DFT results

## Mo₅Cr₃ [P4/mmm, no. 123]
r²SCAN results
volume: 14.1 Å^3/atom

## Li₂HgSnS₂Te₂ [Ama2, no. 40]
HSE06 results
remark: doubtful: it includes the strain energy of another functional's geometry
total energy with respect to the Fmm2-ordered phase: 81.64 meV per atom

## Kr (krypton) [Im3̄m, no. 229]
HSE06+D3 results
volume: 56.3 Å^3/atom

## Ta₅Cr₄ [I4/mmm, no. 139]
r²SCAN results
electronic DOS in a window of about ±0.2 eV centered on the Fermi energy: 0.809 states/eV per atom

## Sr₂CaBr₆ [C2/m, no. 12], [001] axis strained uniaxially by +0.75%
rev-vdW-DF2 results
strain energy: 0.176 meV per atom
uniaxial stress σ (positive in tension): 0.228 GPa

## Ag₃P₁₁ [Cm, no. 8]
HSE06 results
minimum first-shell distance around Ag: 2.496 Å
maximum first-shell bond length around silver: 2.631 Å

## YScCO [P6₃mc, no. 186]
SevenNet-l3i5 (machine-learned potential) results
enthalpy of formation: -1.83 eV/atom

## Mg₄LaIn₃ [P4/mmm, no. 123]
HISS results
remark: without LO-TO splitting
ω_max(Γ): 244 cm-1